r2SCAN run on Pd4YAs2 (111) surface (P42/mnm) finished: surface energy = 1.16 J/m2
r2SCAN+U run on NbCrBa2O6 (11-22) surface (P63/mmc) finished: surface energy = 1.30 J/m2
r2SCAN run on Au3Pd4 (111) surface (C2/m) finished: surface energy = 1.49 J/m2
PBEsol run on BiAu3Sr2 (100) surface (P21/m) finished: surface energy = 0.66 J/m2
r2SCAN+rVV10 run on Sc3AsTe3 (110) surface (Pm-3m) finished: surface energy = 0.64 J/m2
r2SCAN+rVV10 run on Mg2Zn3SeS4 (Cm), (510) surface finished: surface energy = 0.69 J/m2
r2SCAN run on Ca2GeO4 (P21/c), (10-3) surface finished: surface energy = 0.93 J/m2
r2SCAN run on OsNb8 (631) surface (I4/mmm) finished: surface energy = 2.71 J/m2
r2SCAN run on RhTiAs (112) surface (Pnma) finished: surface energy = 1.61 J/m2
r2SCAN run on CuGdLiTe4 (001) surface (Pmm2) finished: surface energy = 0.05 J/m2
r2SCAN+rVV10 run on Sn2BeMgAs4 (100) surface (I-4) finished: surface energy = 0.98 J/m2
r2SCAN run on Zr4Sr3BaSe12 (10-1) surface (Pm) (remark: may be polar) finished: surface energy = 0.61 J/m2
r2SCAN+rVV10 run on Ga2PbO4 (100) surface (Ama2) finished: surface energy = 0.97 J/m2
r2SCAN run on Ga6La4O15 (121) surface (Ima2) (remark: may be polar) finished: surface energy = 1.24 J/m2
r2SCAN+rVV10 run on CuAg3Cl4 (010) surface (Pmn21) finished: surface energy = 0.27 J/m2
r2SCAN+rVV10 run on InNaSe2 (21-34) surface (R-3m) finished: surface energy = 0.51 J/m2